Computed values

| Crystal | Space group | Case | Method | Remark | Result |
|---|---|---|---|---|---|
| YLaAl$_2$O$_6$ | #14 | - | SevenNet-l3i5 (machine-learned potential) | - | energy of formation -3.10 eV/atom |
| CuBiBr2I2 | P2/m | - | LDA+U | doubtful | hole mass (harmonic mean over directions) 0.808 m_e |
| CdZnO$_2$ | #26 | uniaxial strain ∥ [100]: +1.5%, transverse dimensions constant | PBE | - | mean distance to the nearest neighbour 2.066 Å; shortest distance from Cd to its first shell of neighbours 2.222 Å; longest distance from Cd to its first shell of neighbours 2.265 Å |
| BeGeP$_2$ | #122 | -3% axial strain in the [001] direction | SCAN | - | volume 17.2 Å³/atom |